C₅Ta₃V₂ (Immm, No. 71), (001) surface, 23.0-Å-thick slab by PBEsol => surface energy 3.83 J/m^2
Ge3Si3N8 (Pm), Al substituting for Si (site 2 of 3), 1 in 6 by PBEsol => cell parameter a 7.876 angstrom, unit cell dimension b 3.009 angstrom, lattice parameter c 7.893 angstrom, mean dopant–neighbour distance over the 4 closest atoms 1.843 angstrom, per-atom volume change ΔV/V0 1.681 %
Ir₂NbO₈W (Cmmm, No. 65), neutral vacant Ir site, 24-atom supercell by optB88-vdW (remark: doubtful) => N(E) within ~0.4 eV of EF 0.367 states/eV per atom
InGaBi2 (P-4m2), (001) surface, 14.2 Å film by PBEsol (remark: doubtful: the k-mesh, or the interpolation on it, may be too coarse) => N(E) within ~0.2 eV of EF 0.310 states/eV per atom